Simulation summary

We ran r2SCAN+rVV10 on an unsupported 8-cation-layer ZrO2 (100) slab cleaved from the tetragonal P42/nmc phase (indexed to lattice parameters 3.6, 3.6 and 5.2 Å, peroxo groups on both faces, from 1 added O per 37 Å² cell on each) (remark: not checked against measurements; it may have no barrier to the lower form; only metastable) and found that its layer-averaged cation Bader charge (cation layer 1 from the surface, mean of top and bottom) is 2.61 e, its layer-averaged cation Bader charge (cation layer 2 from the surface, mean of top and bottom) is 2.66 e, its layer-averaged cation Bader charge (cation layer 3 from the surface, mean of top and bottom) is 2.69 e and its layer-averaged cation Bader charge (cation layer 4 from the surface, mean of top and bottom) is 2.69 e.

We ran r2SCAN+rVV10 on a freestanding (110)-oriented Hf0.5Zr0.5O2 thin film 8 cation layers thick, cut from the ferroelectric orthorhombic Pca2_1 phase (polar c axis, layer-by-layer Hf/Zr ordering, 3 adsorbed NH3 per face per 37 Å² surface unit cell) (remark: not checked against measurements) and found that its layer-averaged cation Bader charge (cation layer 1 from the surface, mean of top and bottom) is 2.63 e, its layer-averaged cation Bader charge (cation layer 2 from the surface, mean of top and bottom) is 2.66 e, its layer-averaged cation Bader charge (cation layer 3 from the surface, mean of top and bottom) is 2.67 e and its layer-averaged cation Bader charge (cation layer 4 from the surface, mean of top and bottom) is 2.67 e.

We ran r2SCAN+rVV10 on an unsupported 4-cation-layer HfO2 (110) slab cleaved from the tetragonal P42/nmc phase (orientation given for a 3.6 × 3.6 × 5.2 Å bulk cell, each surface carrying 2 adsorbed H2O per 26 Å²) (remark: not checked against measurements) and found that its layer-averaged cation Bader charge (cation layer 1 from the surface, mean of top and bottom) is 2.70 e and its layer-averaged cation Bader charge (cation layer 2 from the surface, mean of top and bottom) is 2.66 e.